At the DFT-r2SCAN level, an O atom (bonded to 3 In and 1 Zn; 2.82 Å from the defect) at an O vacancy holding one H (charge -1; as H on metal; the missing O was bonded to 3 In and 1 Ga; nearest metals Ga at 2.0 Å, In at 2.2 Å, In at 2.3 Å, In at 2.7 Å and In at 3.0 Å) in amorphous InGaZnO4 of low density (5.53 g/cm³) (remark: such values missed their lab check; a learned potential made the glass; metals trap two of the electrons, and in HSE06 such forms are almost never as stable as charge +1) shows a quadrupole coupling C_Q of ¹⁷O of 1.62 MHz and a field-gradient asymmetry η of 0.81. At the LAK on r²SCAN geometries level, an O atom (bonded to 2 Ga and 1 Zn; 3.84 Å from the defect) at an O vacancy holding two H (charge 0; as two H on metals; the missing O was bonded to 2 In and 1 Ga; nearest metals In at 1.8 Å, Ga at 1.8 Å, In at 2.3 Å, Ga at 3.1 Å and Ga at 3.2 Å) in a-InGaZnO (In:Ga:Zn = 1:3:2) (remark: such values missed their lab check; a learned potential made the glass) shows a quadrupole coupling C_Q of ¹⁷O of 4.98 MHz. According to HSE06 on r²SCAN geometries, an O atom (bonded to 1 In, 2 Ga and 1 Zn at 1.86 to 2.49 Å) in a-InGaZnO (In:Ga:Zn = 2:3:1) (defect-free quenched configuration #1) (remark: such values missed their lab check; a learned potential made the glass) has a quadrupole coupling C_Q of ¹⁷O of 3.30 MHz. At the LAK on r²SCAN geometries level, an O atom (bonded to 2 In and 1 Ga; to 3 In and 1 Ga without the defect; 3.40 Å from the defect) at an O vacancy (charge 0; the missing O was bonded to 3 In and 1 Zn; nearest metals In at 1.8 Å, Zn at 1.8 Å, In at 2.2 Å, In at 2.9 Å and Zn at 3.7 Å) in a-InGaZnO (In:Ga:Zn = 1:1:2) (remark: such values missed their lab check; a learned potential made the glass) shows a quadrupole coupling C_Q of ¹⁷O of 2.02 MHz. At the LAK on r²SCAN geometries level, an O atom (bonded to 4 In; 3.77 Å from the defect) at interstitial H (charge -1; as a hydroxyl; nearest metals In at 2.4 Å, In at 2.5 Å, In at 2.5 Å, In at 2.6 Å and In at 3.1 Å) in a-InGaZnO (In:Ga:Zn = 10:1:1) (remark: such values missed their lab check; a learned potential made the glass; it may ionize in a larger cell; metals trap two of the electrons, and in HSE06 such forms are almost never as stable as charge +1; includes a lasting rearrangement of the glass) shows a quadrupole coupling C_Q of ¹⁷O of 2.11 MHz. According to LAK on r²SCAN geometries, an O atom (bonded to 2 In and 1 Ga; 3.11 Å from the defect) at interstitial H (charge -1; as a hydroxyl; nearest metals In at 2.7 Å, In at 2.7 Å, Ga at 2.9 Å, In at 3.0 Å and In at 3.0 Å) in amorphous InGaO_x (In/Ga = 1/1) (remark: such values missed their lab check; a learned potential made the glass; metals trap two of the electrons, and in HSE06 such forms are almost never as stable as charge +1) has a quadrupole coupling C_Q of ¹⁷O of 4.90 MHz. According to HSE06 on r²SCAN geometries, an O atom (bonded to 4 In; 3.69 Å from the defect) at an O vacancy (charge 0; the missing O was bonded to 3 In; nearest metals In at 1.5 Å, In at 1.8 Å, In at 3.0 Å, In at 3.6 Å and In at 3.7 Å) in amorphous In2O3 (remark: such values missed their lab check; a learned potential made the glass; the sign means little, as η is near 1) has a quadrupole coupling C_Q of ¹⁷O of 3.37 MHz. At the HSE06 on r²SCAN geometries level, an O atom (bonded to 4 In; to 3 In without the defect; 2.35 Å from the defect) at interstitial H (charge -1; as a hydroxyl; nearest metals In at 2.4 Å, In at 2.5 Å, In at 2.8 Å, In at 2.9 Å and In at 2.9 Å) in a-InGaZnO (In:Ga:Zn = 4:1:1) (remark: such values missed their lab check; a learned potential made the glass; it may ionize in a larger cell; metals trap two of the electrons, and in HSE06 such forms are almost never as stable as charge +1; includes a lasting rearrangement of the glass) shows a quadrupole coupling C_Q of ¹⁷O of -1.16 MHz.